Calculated properties

| Compound | Symmetry | System | Functional | Work function φ [eV] |
|---|---|---|---|---|
| rhombohedral Dy₂CO (101̄4) | No. 166 | - | r2SCAN | 3.00 |
| monoclinic V₃O₂Te₄ (201̄) | No. 12 | - | r2SCAN | 5.24 |
| hexagonal Pm₃Er (0001) | No. 194 | - | PBEsol | 3.34 |
| orthorhombic Ca₂LaRh (001) | No. 62 | - | r2SCAN | 2.65 |
| orthorhombic Zr₂CuGe₄ (151) | No. 63 | - | r2SCAN | 4.30 |
| Ba6Ag2Zn | Fmmm | (001) surface | r2SCAN | 2.37 |
| orthorhombic Ti₄InC₂ (130) | No. 63 | - | r2SCAN | 4.05 |
| HoNiO3 | Pnma | (001) surface | r2SCAN | 5.61 |
| cubic HfZn (210) | No. 221 | - | r2SCAN+rVV10 | 4.14 |
| hexagonal YRh₅ (112̄2) | No. 191 | - | r2SCAN | 4.33 |
| trigonal Hf₆N (101̄0) | No. 162 | - | r2SCAN | 3.15 |
| CaPd4P2 | P42/mnm | (211) surface | r2SCAN | 4.31 |